1. half-Heusler MgPdSb (F-43m): r2SCAN meta-GGA density of states within about 0.2 eV of the Fermi energy 0.397 states/eV per atom, average Fermi velocity 8.455 10⁵ m/s, polarization-averaged intraband plasma energy 6.266 eV, (ρλ)_avg over directions 11.48 10⁻¹⁶ Ω m²
2. ZrCu$_{2}$Cl$_{6}$ (R3, No. 146): DFT-LDA (remark: doubtful) electron effective mass 2.56 m_e
3. SnIrHfLi (F-43m, No. 216): mTASK (remark: doubtful) directionally averaged hole effective mass (harmonic mean) 0.582 m_e
4. LaAuS2 (Pmma): HSE06 hybrid DFT computed bandgap energy 0.71 eV
5. TiV2Si6 (C222): r2SCAN+SOC density of states within about 0.2 eV of the Fermi energy 0.312 states/eV per atom
6. Mg2HfO4 (C2/m): HSE06 hybrid DFT computed min. direct gap 5.551 eV
7. Mg$_{4}$Se$_{3}$Te (Cm, No. 8), -0.5% uniaxial strain along [010]: r2SCANh+SOC computed bandgap energy 3.01 eV
8. Fe$_{3}$Se (Cmcm, No. 63): r2SCAN meta-GGA density of states within about 0.2 eV of the Fermi energy 0.529 states/eV per atom, spin polarisation of the electronic states near the Fermi level -35.07 %, maximum site-projected spin moment 3.006 μ_B